compound & symmetry & system & theory & remark & result \\
\hline
wurtzite gallium(III) nitride & No. 186 & lithium-germanium pair (LiGa–GeGa), charge +1, spin 1, about C1 symmetry, nucleus: Ge with 4 N at 1.83 to 1.90 Å, part of the defect, 3.87 Å from the atom with the most spin & DD-PBE0 on HSE06 geometries & - & C$_{Q}$(⁷³Ge) 21.5 MHz; spin density integrated over the atom's Voronoi cell 0.000 electrons \\
alpha-quartz germania & - & substitutional aluminum impurity at the germanium site (AlGe), charge 0, spin 1/2, about C1 symmetry, nucleus: Ge with 4 O at 1.73 to 1.75 Å, 3.71 Å from the atom with the most spin & PBEsol on HSE06 geometries & HSE06, which gave the structure, may spread the hole too far & C$_{Q}$(⁷³Ge) -11.9 MHz; spin density integrated over the atom's Voronoi cell 0.000 electrons \\
monoclinic gallium(III) oxide & - & magnesium-germanium pair (MgGa–GeGa), charge +1, spin 1/2, on the Ga site with 4 O at a mean 1.84 Å and the Ga site with 6 O at a mean 2.00 Å, about C1 symmetry, nucleus: Ge with 4 O at 1.73 to 1.77 Å, part of the defect, 3.71 Å from the atom with the most spin & hybrid DFT (HSE06) & - & C$_{Q}$(⁷³Ge) 26.5 MHz; nuclear quadrupole coupling asymmetry η 0.50; spin density integrated over the atom's Voronoi cell 0.000 electrons \\